rutile cell of 12 TiO2 formula units with 1 Ti replaced with Sr and 1 O atom removed, most stable configuration found, cell and ions fully relaxed, P1 symmetry, ideal rutile axes (a ≤ b) | r2SCAN+rVV10 (remark: not checked against measurements; the rutile cell is probably only metastable; the rutile cell is partly reconstructed; the rutile cell can't hold a distortion that may lower it; undoped rutile TiO2 comes out much too soft; includes local shifts around the defects) | mean polar displacement of Ti along a 0.219 Å | mean polar displacement of Ti along b 0.048 Å | mean polar displacement of Ti along c 0.065 Å